According to HSE06 on r²SCAN geometries, a Zn atom (bonded to 4 O; 2.41 Å from the defect) at interstitial H (charge -1; as H on metal; nearest metals In at 2.0 Å, In at 2.0 Å, Zn at 2.4 Å, Zn at 2.9 Å and In at 3.1 Å) in amorphous InGaZnO4 of low density (5.53 g/cm³) (remark: such values missed their lab check; a learned potential made the glass; usually not the lowest form at this charge) has a ⁶⁷Zn NMR quadrupolar coupling parameter C_Q of 22.8 MHz.